First-principles data

the gas-phase ion-pair formation e⁻ + SnH(NH2)2 → SnH(NH2)⁺ + NH2⁻ + e⁻ was studied in r2SCAN-D4//ωB97X-D3(BJ) (remark: not checked against measurements), where its thermochemical threshold E_th(0 K) equals 9.47 eV.
Within CCSD(T)//ωB97X-D3(BJ), the gas-phase dissociation GeH3(SiMe3) → GeH3 + SiMe3 (remark: not checked against measurements) is found to have an energy required to break the bond at T = 0 K of 3.26 eV.